crystal & symmetry & system & theory & remark & result \\
\hline
Sc4CoNi2Au & R-3m, no. 166 & - & r2SCAN & - & Vzz(Ni) 0.11 ×10²¹ V/m² \\
TiTa2Fe8Al & P3m1, no. 156 & - & r2SCAN+SOC & - & magnetocrystalline anisotropy K -1.00 MJ/m³; magnetic anisotropy energy (MAE) -0.12 meV per magnetic atom \\
TiNiIrGa & F-43m, no. 216 & recoil-free γ-ray resonance absorption by iridium-193 & r2SCAN & - & iridium quadrupole splitting Δ 0.15 mm/s; Vzz(Ir) 0.99 ×10²¹ V/m²; η of the EFG at Ir 0.00 \\
LaTaO4 & Cmc21 & Zr on La's site, in the growth that favours it most & r2SCAN with HSE06 band edges & The perfect crystal gains by a distortion that a defect or a carrier set off in another calculation, so it is probably unstable at 0 K, and these numbers are for the undistorted form & midgap formation energy -1.08 eV \\
Mn2Pt9In & P4/mmm & - & r2SCAN+SOC & - & magnetocrystalline anisotropy K 0.15 MJ/m³; magnetic anisotropy energy (MAE) 0.086 meV per magnetic atom \\
LaY2Cu & P4/mmm, no. 123 & - & r2SCAN & - & net magnetic moment μ 0.00 μ_B/atom \\
P4/mbm Hf3Si2(110)/Cmc21 Sr2Nb2O7(010) interface & - & - & r2SCAN+rVV10 with HSE06 band edges & this method failed a lab check: a barrier's change between two metals on one substrate & n-SBH 0.08 eV \\
boron subphosphide & R-3m, no. 166 & P vacancy & DD-RSH-CAM & - & (0/+1) level relative to the valence band maximum 1.19 eV; (0/+1) level's depth below the conduction band minimum 2.17 eV; (-1/0) level relative to the valence band maximum 1.38 eV; (-1/0) level's depth below the conduction band minimum 1.98 eV; (-2/-1) level relative to the valence band maximum 2.64 eV; (-2/-1) level's depth below the conduction band minimum 0.72 eV \\